DFT results

r2SCAN + T-matrix and Boltzmann transport predicts that Li on In's site in bixbyite In2O3 (space group Ia-3) (C2-symmetric In site, charge +1, 1 unpaired electron, no free-carrier scattering) (remark: this method missed its lab check on dopants that give free carriers; the defect's scattering is probably a little low; leaves out scattering by the defect's spin or reorientation; rough, as an atom is too loosely held to be harmonic) has a threshold defect concentration (lowering the lattice thermal conductivity at 300 K by 10%) of 2.3e+19 cm⁻³ and a threshold defect concentration (lowering the lattice thermal conductivity at 300 K by 50%) of 3.7e+20 cm⁻³.
rev-vdW-DF2 predicts that an ordered monolayer of the phosphonic acid C12H11O3P (R-PO(OH)2 → RPO3H* + ½ H2, R = biphenyl-4-yl) on bare Rh(111) surface (4.6 molecules per square nanometre, with 2 in the computational cell) (remark: this kind of calculation missed its lab check) has a monolayer thickness (from the uncoated surface's top atom to the molecules', not counting H) of 11.3 Å.
r2SCAN+rVV10 on r2SCAN geometries predicts that an extra Zn atom in amorphous MgSiO3 (charge +1, Fermi level at mid-gap, mean over cells' lowest sites) (remark: not checked against measurements; a learned potential made the glass) has a solution energy (against bulk Zn) of 0.58 eV and a solution energy (against a free Zn atom) of -1.10 eV.
RPBE//r2SCAN+rVV10 predicts that the ligand transfer F* + TiCl4 → Cl* + TiFCl3, which hands Cl to a top Ga atom (originally bonded to 3 F and 2 O; already with 1 Cl in place of as many F) on fluorinated β-Ga$_2$O$_3$ (010) surface with an F coverage of 11.6 nm⁻² (1.37 nm² supercell) (remark: not checked against measurements; the surface is metastable, as it has a lower form) has an energy of the most strongly bound state found (relative to the separated reactants) of -0.24 eV.
r2SCAN+rVV10 gives the removal of one surface atom as GeBr4(g) on H-terminated Ge(110) (one H per top Ge atom) with 4.4 H per nm² replaced by Br (1.36 nm² supercell) (remark: not checked against measurements; an upper bound) a removal energy (at the easiest site found, with any ligands taken from the surface) of 5.80 eV.
LC-ωPBE-D3(BJ)/SMD//B3LYP-D4 predicts that the aqueous cleavage of the Si-Br bond of Si(SiH3)3-Br (a cluster model of silicon after a halogen's etch) by acid hydrolysis with H3O⁺ (6 further explicit waters, etchant at 1 mol/L, associative path) (remark: this method missed its lab check; probably too high, as the hydronium must stay beside the bond) has a Gibbs energy of the reactant complex relative to the separated reactants (25 °C) of 33.0 kJ/mol, a Gibbs energy of the first transition state relative to the separated reactants (Si-O forms and 2 H transfers, 25 °C) of 34.4 kJ/mol, a Gibbs energy of the intermediate relative to the separated reactants (adduct, 25 °C) of 31.5 kJ/mol, a Gibbs energy of the second transition state relative to the separated reactants (Si-Br breaks and H transfer, 25 °C) of 39.6 kJ/mol and a Gibbs energy of the product complex relative to the separated reactants (25 °C) of 26.8 kJ/mol.
r2SCAN+rVV10 gives the reaction Si-CH3 + HBr → Si-Br + CH4 of one molecule with one Si-CH3 bond in porous organosilicate glass (SiCOH) with two methyl groups to three Si (modelled as Si27C18O45H54) (at one 1.84 Å bond picked for a low transition state, with the attacked Si bonded to 3 O and 1 C, and the leaving C to 3 H and 1 Si at angles of 111°, 111° and 112° to the bond) (remark: barely checked against measurements; the glass is a bond-switching model; probably about 0.2 eV too low, to judge by coupled cluster on molecules) a transition-state energy (relative to the free gas and the empty glass) of 1.24 eV and an activation barrier (from the molecule's lowest state beside the bond) of 1.66 eV.
PBEsol (partly with r2SCAN force constants) + T-matrix and Boltzmann transport predicts that P on Zn's site in ZnInGaO4 (space group R3m) (ordered model, charge +3, no free-carrier scattering, 1e20 defects/cm³) (remark: the same calculation in r2SCAN missed its lab check on dopants that give free carriers; the defect's scattering is probably a little low; the real, disordered material conducts heat much less well) has a mean phonon-defect scattering rate from the force-constant change alone (0.5 THz) of 0.083 ns⁻¹ and a mean phonon-defect scattering rate from the force-constant change alone (1 THz) of 1.7 ns⁻¹.